With PBE, we obtain for Pb4SeS3 (Pm-3m) a shear modulus (Hill average) of 28.75 GPa, a Young's modulus (Hill average) of 72.57 GPa, an energy of mixing from PbS and PbSe in the Fm-3m structure of 10.02 meV/atom, a Poisson's ratio (Hill average) of 0.262, a longitudinal speed of sound in a polycrystal of 3.457 km/s and a transverse speed of sound in a polycrystal of 1.963 km/s.